Y3As2P (P-3m1), (10-12) surface, ending in Y3As2P over Y3As2P by DFT-r2SCAN => tensile surface stress τ averaged over in-plane directions 1.4 N/m
rhombohedral Ca$_{3}$Ni$_{7}$B$_{2}$ (calcium nickel boride) (No. 166), (01$\bar{1}$2) slab, outermost layer Ca, subsurface B by DFT-r2SCAN => electron work function 3.04 eV
orthorhombic Y$_{2}$Ru$_{4}$IrB$_{4}$ (yttrium ruthenium iridium boride) (No. 69), (010) slab, outermost layer 2 B, subsurface 4 Ru by DFT-r2SCAN => electron work function 5.35 eV
monoclinic WSi$_{2}$O$_{6}$ (11$\bar{1}$) (No. 15), outermost layer O, subsurface Si, from the bulk band edges by r2SCAN+U => conduction band minimum below the vacuum level 5.05 eV